Calculations on ZrTaNb4 in C2/m with r2SCAN yield a DOS at the Fermi level (SOC included) of 1.57 per eV per atom and a cohesive energy with SOC of 6.37 eV atom⁻¹.

With r2SCAN+rVV10, we obtain for Ba$_6$BiTe$_2$I$_3$ in C2/m, no. 12 a DOS at the Fermi level (SOC included) of 0.38 per eV per atom.

Calculations on Sr$_6$PdAu$_5$ in Cmmm, no. 65 with r2SCAN yield a DOS at the Fermi level (SOC included) of 0.61 per eV per atom.

Calculations on Hf2Ni2P3 in C2/m with r2SCAN yield a DOS at the Fermi level (SOC included) of 0.38 per eV per atom and a cohesive energy with SOC of 5.53 eV atom⁻¹.

With r2SCAN, we obtain for NiAu$_4$Sn$_{10}$ in R-3m, no. 166 a DOS at the Fermi level (SOC included) of 0.42 per eV per atom.

With r2SCAN, we obtain for Ti$_2$Ta$_6$V in C2/m, no. 12 a DOS at the Fermi level (SOC included) of 1.35 per eV per atom and a cohesive energy with SOC of 6.51 eV atom⁻¹.

Calculations on RbNiSnS$_3$ in P2$_1$/m, no. 11 with r2SCAN+rVV10 yield a DOS at the Fermi level (SOC included) of 0.14 per eV per atom.

Calculations on Ti$_5$SiSb$_3$ in P6$_3$/mcm, no. 193 with r2SCAN yield a DOS at the Fermi level (SOC included) of 0.50 per eV per atom.